Computed values

Calculations on a (010) film of K2Au2GeSe4 (about 10 Å thick (on the ordered crystal's own axes), with Te for the outermost Se) with HSE06@PBE yield a theoretical band gap of 2.01 eV.